According to RPBE, Ga migration in bulk fcc Au (remark: the same calculation in r2SCAN missed its lab check) has a ΔE_sub of Ga relative to the most stable Ga state there of 0.00 eV and an energy of the Ga–vacancy complex on Au sites above the most stable Ga configuration there of 0.24 eV.